1. Co3 cluster adsorbed on clean TiN(100), minimum-energy configuration found, non-reacted with the surface: RPBE (remark: the same calculation in r2SCAN+rVV10 missed its lab check) energy gain per atom on clustering of isolated adatoms (positive if clustering is favourable) 0.78 eV, reaction energy for cluster(N) → cluster(N−1) + isolated adatom, all adsorbed 1.06 eV, formation energy per atom with respect to bulk metal 1.72 eV, binding energy per atom relative to free atoms (positive = bound) 2.63 eV
2. Cu_4 cluster on Si(111):H with each top-layer Si atom bonded to one H, minimum-energy configuration found, non-reacted with the surface: HSE06+D3(BJ)//r2SCAN+rVV10 (remark: the same calculation in r2SCAN+rVV10 missed its lab check; an atom lies within the surface; includes the cost of raising sunken adatoms to the surface; rests on an intact structure that is metastable against reacting with the surface) energy gain per atom on clustering of isolated adatoms (positive if clustering is favourable) 0.38 eV